Computed values

| compound | system | method | remark | ¹⁷O NMR quadrupolar coupling parameter C_Q [MHz] |
|---|---|---|---|---|
| reduced-density amorphous InGaZnO₄ (ρ = 5.24 g cm⁻³) | O atom (bonded to 1 In, 1 Ga and 1 Zn at 1.84 to 2.07 Å), non-defective cell, melt-quench realization 8 | LAK on r²SCAN geometries | such values missed their lab check; a learned potential made the glass | 4.30 |